Computed values

compound, system, theory, remark, formation enthalpy [eV]
1T'-MoTe2, "neutral carbon interstitial defect (C(i)), 24-atom cell, chemical potentials of the pure elements", MACE-MPA-0 (machine-learned potential), doubtful: it includes the strain energy of another functional's geometry, 2.12